First-principles data

Calculations on the P_Si–H complex near the interface between SiO2 and the polar faces of 4H-SiC (interface 1 (SiO2 on the silicon face, (0001), of 4H-SiC), 0.8 Å into the 4H-SiC) with DFT-HSE06 (remark: one site in one model; this method missed its lab check) yield a C-13 A_iso for the atom with the most unpaired spin in the +1 charge state of 84.3 MHz.
Calculations on the point defect Pd_Ga in CuAu-type In0.5Ga0.5As (N↑ − N↓ equivalent to 0 μB at q = +1 and 1 μB at q = 0) with DD-r2SCAN (remark: such values missed their lab check) yield a lattice relaxation energy in charge state +1, starting from the relaxed structure of charge state 0 of 0.05 eV, a Huang–Rhys factor S for relaxation in charge state +1 from the geometry of charge state 0 of 2.7, an effective phonon frequency ħΩ for charge state +1 in the +1/0 configuration coordinate diagram of 13 meV, a lattice relaxation energy in charge state 0, starting from the relaxed structure of charge state +1 of 0.05 eV, a Huang–Rhys factor S for relaxation in charge state 0 from the geometry of charge state +1 of 2.9 and an effective phonon frequency ħΩ for charge state 0 in the +1/0 configuration coordinate diagram of 14 meV.